{"compound": "potassium nickel(IV) periodate (KNiIO6)", "space_group": "P312", "method": "DFT-r2SCAN", "distance to the next valence band [eV]": 0.18}
{"compound": "CsInMo2O8", "space_group": "P-3m1", "method": "DFT-r2SCAN", "distance to the next valence band [eV]": 0.00}
{"compound": "Li2CaSiS4", "space_group": "I-42m", "method": "DFT-r2SCAN", "distance to the next valence band [eV]": 0.36}
{"compound": "RuGa3", "space_group": "P42/mnm", "method": "DFT-r2SCAN", "distance to the next valence band [eV]": 0.00}
{"compound": "Ba6P2NBr3", "space_group": "C2/m", "method": "r2SCAN+rVV10", "distance to the next valence band [eV]": 0.00}
{"compound": "Tl2Au4S3", "space_group": "Pmmn", "method": "DFT-r2SCAN", "distance to the next valence band [eV]": 0.07}
{"compound": "Li5AgCl6", "space_group": "C2/m", "method": "DFT-r2SCAN", "distance to the next valence band [eV]": 0.16}
{"compound": "CuScSe2", "space_group": "Pnma", "method": "DFT-r2SCAN", "distance to the next valence band [eV]": 0.00}
{"compound": "sulfur dichloride (SCl2)", "space_group": "P2_12_12_1", "method": "r2SCAN+rVV10", "distance to the next valence band [eV]": 0.00}
{"compound": "Na2LaNdSe4", "space_group": "P2/m", "method": "r2SCAN+rVV10", "distance to the next valence band [eV]": 0.00}
{"compound": "C10H14O4Pd", "space_group": "P2_1/c", "method": "r2SCAN+rVV10", "distance to the next valence band [eV]": 0.00}
{"compound": "Cs4AuICl2", "space_group": "I4/mmm", "method": "r2SCAN+rVV10", "distance to the next valence band [eV]": 1.01}
{"compound": "MgIn2Te2Se2", "space_group": "C2", "method": "r2SCAN+rVV10", "distance to the next valence band [eV]": 0.18}
{"compound": "BaAu2GeSe3S", "space_group": "P1", "method": "r2SCAN+rVV10", "distance to the next valence band [eV]": 1.14}
{"compound": "LaZn3As3", "space_group": "P6_3/mmc", "method": "DFT-r2SCAN", "distance to the next valence band [eV]": 0.00}
{"compound": "C13H24OS2", "space_group": "P21", "method": "r2SCAN+rVV10", "distance to the next valence band [eV]": 0.00}